TaCo4Al5 (space group P4/mmm), +0.5% equibiaxial strain in (001) by AM05 => density of electronic states g(E) within roughly 0.2 eV on either side of the Fermi level 0.512 states/eV per atom
MnAu5Sb (space group P4/mmm) by LDA => lowest zone-center optical phonon frequency (negative if imaginary) 50.28 cm⁻¹
ZrGeSiN4 (space group Imma), -0.5% equibiaxial strain in (001) by r2SCAN (remark: doubtful) => m_h* (harmonic average over directions) 0.690 m₀
Sn2MgO3 (space group Pmn21), (001) in-plane biaxial strain of +2%, no out-of-plane cell relaxation by r2SCAN (remark: doubtful) => CBM effective mass 0.51 m₀
CoNi2 (space group Cmcm) by HSE03 => net magnetization 1.2 Bohr magnetons per atom
CsBiSSe (space group R3m), +0.8% equibiaxial strain in (0001) by r2SCAN+SOC => m_h* (harmonic average over directions) 0.815 m₀, ΔE vs. the undeformed cell 0.784 meV atom⁻¹, average in-plane normal stress (+ tensile, − compressive) 0.480 GPa
Ag3AuHg2O8 (space group P-1), +2% uniaxial strain along [100], other dimensions held by PBEsol => ΔE vs. the undeformed cell 2.003 meV atom⁻¹, uniaxial stress (+ tensile, − compressive) 2.925 GPa
HfO3 (space group Cmcm), (010) in-plane biaxial strain of +1%, no out-of-plane cell relaxation by HSE06+D3(BJ) => onset energy of strong light absorption (abs. coeff. 10/μm) 7.981 eV, R(589 nm) 9.493 %, index of refraction at 589 nm 1.891, optical constant k at λ = 589 nm 0.000, index of refraction at 193 nm 2.180, optical constant k at λ = 193 nm 0.022
NbSn3S7Se (space group R3m) by HSE06 (remark: doubtful: it includes the strain energy of another functional's geometry) => formation enthalpy -0.5 eV atom⁻¹
Sn2Te2Se (space group Cmc21) by PET-MAD-S 1.6 (machine-learned potential) => cell volume per atom 31 Å3/atom
B2 CoGa (space group Pm-3m), under 20 GPa pressure by r2SCAN+SOC => density of electronic states g(E) within roughly 0.2 eV on either side of the Fermi level 0.531 states/eV per atom, Fermi velocity averaged over the Fermi surface 2.937 10⁵ m/s
sulfur (S) (space group C2/c), strained +1.5% in shear between [010] and [001] by HSE06+D3 => CBM effective mass 0.53 m₀
MnHgBr2 (space group C2/m) by r2SCAN => net magnetization 0.0 Bohr magnetons per atom
Mg2ZrAu (space group I4/mmm) by PBEsol => formation enthalpy -0.3 eV atom⁻¹
C8H26Al2N4 (space group P-1), under 3 GPa pressure by DSH => theoretical smallest valence-to-conduction band gap at the same k-point 7.119 eV
WTa2VC3 (space group R3m) by r2SCAN => formation enthalpy -0.5 eV atom⁻¹